First-principles data

Calculations on a selenium-on-sulfur substitution in a sheet of ZrS2 (zirconium disulfide) (doped with 2.08% selenium) with MS0 yield a conduction band minimum below the vacuum level of 5.14 eV.
Calculations on a (001) slab of scheelite lutetium niobate (5.4 Å slab) with MS1 yield a conduction band minimum below the vacuum level of 2.83 eV.
Calculations on a sheet of rhombohedral Bi2S2Te (space group No. 160) (2-layer slab) with r²SCAN+D3(BJ) (remark: doubtful) yield a conduction band minimum below the vacuum level of 5.94 eV.
With PBEsol, we obtain for a sheet of monoclinic HfTiPt2Se8 (space group No. 5) (1L) (remark: doubtful: the result may have an error that comes from the set-up or the analysis) a conduction band minimum below the vacuum level of 4.68 eV.
With BLYP, we obtain for a (001) slab of orthorhombic NaHF2 (sodium bifluoride) (space group No. 58) (10.3 Å slab) a conduction band minimum below the vacuum level of 1.43 eV.
Calculations on a (100) slab of tetragonal ordered CdS0.4Se0.6 (space group No. 119) (6.3 Å slab) with PBEsol yield a conduction band minimum below the vacuum level of 4.15 eV.
With HSE06+D3(BJ), we obtain for a sheet of TiMo4S8Se2 (space group Cm) (1 layer) (remark: doubtful) a conduction band minimum below the vacuum level of 5.80 eV.
Calculations on the (100) surface of LiMgBN2 (space group I-4m2) (3.8 Å film) with revTPSS yield a conduction band minimum below the vacuum level of 1.92 eV.
Calculations on a (110) slab of cubic Cs2InCrI6 (space group No. 225) (12.5 Å slab) with HISS (remark: not the ground state; doubtful: the k-mesh, or the interpolation on it, may be too coarse) yield a conduction band minimum below the vacuum level of 5.42 eV.
Calculations on a (010) slab of monoclinic InGa3AlP5 (space group No. 8) (3.9 Å slab) with PBEsol yield a conduction band minimum below the vacuum level of 3.81 eV.
With PBEsol, we obtain for a bromine-on-chlorine substitution in a sheet of ScOCl (scandium oxychloride) (1 of 8 replaced) a conduction band minimum below the vacuum level of 4.00 eV.
With PBEsol, we obtain for a (010) slab of monoclinic TaO2 (tantalum dioxide) (space group No. 14) (7.2 Å slab) a conduction band minimum below the vacuum level of 3.99 eV.